[LDA] polar orthorhombic (Pca21) Hf0.5Zr0.5O2 with Sr on 3.12% of the cation sites and W on 3.12% of the cation sites, stress-free, one quasi-random Hf15Zr15SrWO64 cell, uniform polarization reversal through the tetragonal structure (remark: not checked against measurements): energy of the reversed state relative to the start, with the dopants left in place = -5.1 meV per formula unit, spontaneous polarization (half the charge switched along c) = 55.8 μC/cm²
[LDA] polar Pca2₁ HfO2 containing Nd on 6.25% of cation sites together with compensating O-site vacancies on 1.56% of O sites, (001)-oriented film at -2% epitaxial strain, biaxial, one Hf30Nd2O63 special quasirandom structure, uniform switching through the Pbcm phase, oxygen ions passing through the cation planes (remark: not checked against measurements): energy of the reversed state relative to the start, with the dopants left in place = 3.7 meV per formula unit, spontaneous polarization (half the charge switched along c) = 66.4 μC/cm²
[r²SCAN] polar orthorhombic (Pca21) HfO2 with Ba on 6.25% of the cation sites and Ta on 12.5% of the cation sites, stress-free, one quasi-random Hf26Ta4Ba2O64 cell, uniform polarization reversal through the tetragonal structure (remark: not checked against measurements; the tetragonal structure is no minimum here, so the path may pass by others): energy of the reversed state relative to the start, with the dopants left in place = -18.5 meV per formula unit, spontaneous polarization (half the charge switched along c) = 49.9 μC/cm²
[r²SCAN] Ba,W-codoped polar orthorhombic HfO2 (Pca2₁) with 6.25% Ba and 6.25% W on the cation sites, all stresses relaxed to zero, one SQS model Hf28Ba2W2O64, homogeneous (not domain-wall) switching with polar and spacer layers swapped (remark: not checked against measurements): energy of the reversed state relative to the start, with the dopants left in place = -9.4 meV per formula unit, spontaneous polarization (half the charge switched along c) = 45.4 μC/cm²
[r²SCAN] substoichiometric polar Pca2_1 HfO2 with uncompensated oxygen vacancies occupying 3.12% of the O sublattice, (001) film, in-plane strain +2% (biaxial), Hf32O62 cell, uniform P → −P path via the tetragonal structure (remark: not checked against measurements; the tetragonal structure is no minimum here, so the path may pass by others): energy of the reversed state relative to the start, with the dopants left in place = 0.0 meV per formula unit, spontaneous polarization (half the charge switched along c) = 45.8 μC/cm²
[GGA-PBEsol] polar Pca2₁ HfO2 containing Gd on 6.25% of cation sites together with compensating O-site vacancies on 1.56% of O sites, uniform switching with polar-spacer interchange, (111) film, ε_biax = -3%, one quasirandom Hf30Gd2O63 cell (remark: not checked against measurements): energy of the reversed state relative to the start, with the dopants left in place = 20.5 meV per formula unit, spontaneous polarization (half the charge switched along c) = 54.4 μC/cm²
[GGA-PBEsol] Hf0.75Zr0.25O2:Si (Pca2₁, Si on 3.12% of cation sites), all stresses relaxed to zero, one SQS model Hf23Zr8SiO64, homogeneous (not domain-wall) switching with polar and spacer layers swapped (remark: not checked against measurements): energy of the reversed state relative to the start, with the dopants left in place = -1.1 meV per formula unit, spontaneous polarization (half the charge switched along c) = 49.4 μC/cm²
[LDA] La,V-codoped polar orthorhombic HfO2 (Pca2₁) with 9.38% La and 9.38% V on the cation sites, all stresses relaxed to zero, one SQS model Hf26La3V3O64, homogeneous (not domain-wall) switching with polar and spacer layers swapped (remark: not checked against measurements; the polar phase is strongly distorted): energy of the reversed state relative to the start, with the dopants left in place = 5.7 meV per formula unit, spontaneous polarization (half the charge switched along c) = 48.1 μC/cm²
[r²SCAN] polar orthorhombic (Pca21) HfO2 with uncompensated vacancies on 1.56% of the O sites, (001) film at 0% biaxial strain, Hf32O63 cell, uniform polarization reversal through the tetragonal structure (remark: not checked against measurements): energy of the reversed state relative to the start, with the dopants left in place = 0.0 meV per formula unit, spontaneous polarization (half the charge switched along c) = 52.7 μC/cm²
[r²SCAN+rVV10] Mg,W-codoped polar orthorhombic ZrO2 (Pca2₁) with 3.12% Mg and 3.12% W on the cation sites, all stresses relaxed to zero, one SQS model Zr30MgWO64, homogeneous (not domain-wall) switching with polar and spacer layers swapped (remark: not checked against measurements): energy of the reversed state relative to the start, with the dopants left in place = -1.5 meV per formula unit, spontaneous polarization (half the charge switched along c) = 52.7 μC/cm²
[LDA] Y,V-codoped polar orthorhombic ZrO2 (Pca2₁) with 3.12% Y and 3.12% V on the cation sites, no applied stress, one quasirandom Zr30YVO64 supercell, single-domain homogeneous reversal by way of the T phase (P4_2/nmc) (remark: not checked against measurements): energy of the reversed state relative to the start, with the dopants left in place = -4.0 meV per formula unit, spontaneous polarization (half the charge switched along c) = 52.2 μC/cm²
[r²SCAN] polar orthorhombic (Pca21) ZrO2 with Ca on 3.12% of the cation sites and Nb on 6.25% of the cation sites, stress-free, one quasi-random Zr29Nb2CaO64 cell, uniform polarization reversal with the polar and spacer layers swapping roles (remark: not checked against measurements): energy of the reversed state relative to the start, with the dopants left in place = -0.6 meV per formula unit, spontaneous polarization (half the charge switched along c) = 51.7 μC/cm²